DFT results

- tetragonal BiHf (P4/nmm, No. 129): r2SCAN+D4 ρ$_{calc}$ 12.03 g/cm^3, electronic density of states at the Fermi level N(E$_{F}$) 0.546 per eV per atom
- Ti24Ge8C16O (P-6m2), no spin: r²SCAN ρ$_{calc}$ 5.41 g/cm^3, cohesion energy 6.43 eV per atom, electronic density of states at the Fermi level N(E$_{F}$) 0.353 per eV per atom
- orthorhombic TiMg$_{56}$Si$_{7}$N$_{48}$ (F222, No. 22): r²SCAN ρ$_{calc}$ 2.96 g/cm^3, E$_{hull}$ (compound itself excluded from the hull) 90 meV per atom, cohesion energy 4.21 eV per atom
- GdNi2Cd (Pmma): r²SCAN ρ$_{calc}$ 9.12 g/cm^3, E$_{hull}$ (compound itself excluded from the hull) 4 meV per atom, cohesion energy 3.92 eV per atom, electronic density of states at the Fermi level N(E$_{F}$) 0.68 per eV per atom